Computed values

Formula; Symmetry; System; Method; Lattice thermal conductivity (a) [W/(m K)]; Lattice thermal conductivity (b) [W/(m K)]; Lattice thermal conductivity (c) [W/(m K)]
MoNd₂O₆; I4₁/acd; at a temperature of 300 K; r2SCAN; 3.5; 3.5; 2.5